## Cs2H2SiP4O14 in P-1
r²SCAN results
electron density of states mass: 0.51 m_e
effective density of conduction states at 300 K: 9.2e+18 per cm³
distance to the next conduction band: 1.49 eV
hole mass: 6.6 m_e
hole density of states mass: 7.8 m_e
effective density of valence states at 300 K: 5.5e+20 per cm³

## TiTaMo in #8
r²SCAN results
mean Bader basin volume (Ti): 11.1 Å³
mean Bader basin volume (Ta): 18.9 Å³
mean Bader basin volume (Mo): 20.2 Å³